At the DFT (r2SCAN) level, Ti4AlN2S [P-6m2, #187] shows an ab-plane electron-phonon resistivity at 300 K of 27.30 μΩ cm, a phonon-induced electrical resistivity in the c direction at 300 K of 72.35 μΩ cm, an electron-phonon interaction constant lambda of 0.485 and a mean free path of electrons at 300 K of 4.582 nm. At the DFT-PBEsol level, the Pd-Zn compound Pd3Zn [P-6m2, #187] (in the Cu3Zn lattice) shows an ab-plane electron-phonon resistivity at 300 K of 2.982 μΩ cm, a phonon-induced electrical resistivity in the c direction at 300 K of 4.237 μΩ cm, an electron-phonon interaction constant lambda of 0.153 and a mean free path of electrons at 300 K of 24.50 nm. At the DFT-PBEsol level, Hf2CSb [R-3m, #166] (in the Ti2CSb lattice) shows an ab-plane electron-phonon resistivity at 300 K of 16.62 μΩ cm, a phonon-induced electrical resistivity in the c direction at 300 K of 34.82 μΩ cm, an electron-phonon interaction constant lambda of 0.561 and a mean free path of electrons at 300 K of 5.331 nm. At the DFT (r2SCAN) level, Ti3VC2As2 [P3m1, #156] (in the Ti3VC2Sb2 lattice) shows an ab-plane electron-phonon resistivity at 300 K of 49.28 μΩ cm, a phonon-induced electrical resistivity in the c direction at 300 K of 120.2 μΩ cm, an electron-phonon interaction constant lambda of 0.747 and a mean free path of electrons at 300 K of 3.088 nm. According to DFT (r2SCAN), the Hf-Zr-Mo-Pt compound HfZrMoPt [P4mm, #99] has an ab-plane electron-phonon resistivity at 300 K of 17.46 μΩ cm, a phonon-induced electrical resistivity in the c direction at 300 K of 23.16 μΩ cm, an electron-phonon interaction constant lambda of 0.418 and a mean free path of electrons at 300 K of 7.733 nm. At the DFT-PBEsol level, calcium copper aluminum sulfide (CaCu2AlS4) [I-42m, #121] (remark: doubtful) shows an ab-plane electron-phonon resistivity at 300 K of 111.3 μΩ cm, a phonon-induced electrical resistivity in the c direction at 300 K of 321.0 μΩ cm, an electron-phonon interaction constant lambda of 0.604 and a mean free path of electrons at 300 K of 2.694 nm. According to DFT (r2SCAN), the Cu-Rh-Pt compound Cu3Rh2Pt [P3m1, #156] has an ab-plane electron-phonon resistivity at 300 K of 15.86 μΩ cm, a phonon-induced electrical resistivity in the c direction at 300 K of 22.84 μΩ cm, an electron-phonon interaction constant lambda of 0.454 and a mean free path of electrons at 300 K of 4.614 nm. At the DFT (r2SCAN) level, hafnium arsenide (HfAs) [R3m, #160] (remark: doubtful) shows an ab-plane electron-phonon resistivity at 300 K of 48.71 μΩ cm, a phonon-induced electrical resistivity in the c direction at 300 K of 84.01 μΩ cm, an electron-phonon interaction constant lambda of 0.129 and a mean free path of electrons at 300 K of 12.64 nm. According to DFT (r2SCAN), HfZrGeN [P-6m2] has an ab-plane electron-phonon resistivity at 300 K of 18.33 μΩ cm, a phonon-induced electrical resistivity in the c direction at 300 K of 51.36 μΩ cm, an electron-phonon interaction constant lambda of 0.628 and a mean free path of electrons at 300 K of 5.172 nm. According to DFT (r2SCAN), the Ti-Ir-In compound Ti3Ir2In3 [P-62m, #189] (remark: doubtful) has an ab-plane electron-phonon resistivity at 300 K of 85.59 μΩ cm, a phonon-induced electrical resistivity in the c direction at 300 K of 36.37 μΩ cm, an electron-phonon interaction constant lambda of 0.207 and a mean free path of electrons at 300 K of 7.317 nm. At the DFT (r2SCAN) level, the Hf-Ti-Cu-In compound HfTiCu4In2 [P4/mmm, #123] shows an ab-plane electron-phonon resistivity at 300 K of 17.61 μΩ cm, a phonon-induced electrical resistivity in the c direction at 300 K of 16.47 μΩ cm, an electron-phonon interaction constant lambda of 0.291 and a mean free path of electrons at 300 K of 7.754 nm. At the DFT-PBEsol level, MoPt2Ag [P4/mmm] (remark: doubtful) shows an ab-plane electron-phonon resistivity at 300 K of 12.03 μΩ cm, a phonon-induced electrical resistivity in the c direction at 300 K of 12.57 μΩ cm, an electron-phonon interaction constant lambda of 0.349 and a mean free path of electrons at 300 K of 9.780 nm. According to DFT (r2SCAN), the Mo-Ag-Pt compound MoAgPt [I4mm, #107] (in the MoRhPt lattice) has an ab-plane electron-phonon resistivity at 300 K of 13.44 μΩ cm, a phonon-induced electrical resistivity in the c direction at 300 K of 16.99 μΩ cm, an electron-phonon interaction constant lambda of 0.410 and a mean free path of electrons at 300 K of 8.655 nm. According to DFT (r2SCAN), the Ti-Mo-Cu compound Ti2MoCu6 [P6/mmm, #191] has an ab-plane electron-phonon resistivity at 300 K of 32.49 μΩ cm, a phonon-induced electrical resistivity in the c direction at 300 K of 12.63 μΩ cm, an electron-phonon interaction constant lambda of 0.258 and a mean free path of electrons at 300 K of 7.538 nm. According to DFT (r2SCAN), the Ta-V-W compound TaV5W2 [I4/mmm, #139] has an ab-plane electron-phonon resistivity at 300 K of 17.31 μΩ cm, a phonon-induced electrical resistivity in the c direction at 300 K of 16.73 μΩ cm, an electron-phonon interaction constant lambda of 0.898 and a mean free path of electrons at 300 K of 3.194 nm. According to DFT-PBEsol, vanadium copper carbide (V2CuC) [R-3m, #166] (in the V2RhC lattice) has an ab-plane electron-phonon resistivity at 300 K of 25.76 μΩ cm, a phonon-induced electrical resistivity in the c direction at 300 K of 29.61 μΩ cm, an electron-phonon interaction constant lambda of 0.421 and a mean free path of electrons at 300 K of 3.962 nm. At the DFT (r2SCAN) level, TiNbMoZn [P4mm] shows an ab-plane electron-phonon resistivity at 300 K of 40.00 μΩ cm, a phonon-induced electrical resistivity in the c direction at 300 K of 46.91 μΩ cm, an electron-phonon interaction constant lambda of 0.643 and a mean free path of electrons at 300 K of 3.271 nm. According to DFT (r2SCAN), the Au-Ag-Sn compound AuAg2Sn [P4/mmm, #123] has an ab-plane electron-phonon resistivity at 300 K of 9.277 μΩ cm, a phonon-induced electrical resistivity in the c direction at 300 K of 10.37 μΩ cm, an electron-phonon interaction constant lambda of 0.509 and a mean free path of electrons at 300 K of 10.23 nm. At the DFT (r2SCAN) level, La3P2S [P-3m1] shows an ab-plane electron-phonon resistivity at 300 K of 20.64 μΩ cm, a phonon-induced electrical resistivity in the c direction at 300 K of 25.92 μΩ cm, an electron-phonon interaction constant lambda of 0.222 and a mean free path of electrons at 300 K of 11.86 nm. At the DFT (r2SCAN) level, hafnium gallium carbide (Hf2GaC) [R-3m, #166] shows an ab-plane electron-phonon resistivity at 300 K of 13.60 μΩ cm, a phonon-induced electrical resistivity in the c direction at 300 K of 44.69 μΩ cm, an electron-phonon interaction constant lambda of 0.317 and a mean free path of electrons at 300 K of 9.988 nm. At the DFT-PBEsol level, the Mo-Zn compound Mo2Zn [P-3m1, #164] (in the Mo2Al lattice) shows an ab-plane electron-phonon resistivity at 300 K of 10.57 μΩ cm, a phonon-induced electrical resistivity in the c direction at 300 K of 14.82 μΩ cm, an electron-phonon interaction constant lambda of 0.288 and a mean free path of electrons at 300 K of 11.29 nm. According to DFT (r2SCAN), Sc3PtNi2 [P4/mmm] has an ab-plane electron-phonon resistivity at 300 K of 10.35 μΩ cm, a phonon-induced electrical resistivity in the c direction at 300 K of 11.21 μΩ cm, an electron-phonon interaction constant lambda of 0.327 and a mean free path of electrons at 300 K of 7.860 nm. According to DFT-PBEsol, Hf2SiAs3 [P-4m2, #115] has an ab-plane electron-phonon resistivity at 300 K of 22.10 μΩ cm, a phonon-induced electrical resistivity in the c direction at 300 K of 103.5 μΩ cm, an electron-phonon interaction constant lambda of 0.448 and a mean free path of electrons at 300 K of 7.822 nm. At the DFT-PBEsol level, Lu3Sb2S [P-3m1, #164] (in the Sc3Sb2S lattice) shows an ab-plane electron-phonon resistivity at 300 K of 21.20 μΩ cm, a phonon-induced electrical resistivity in the c direction at 300 K of 39.82 μΩ cm, an electron-phonon interaction constant lambda of 0.288 and a mean free path of electrons at 300 K of 9.599 nm.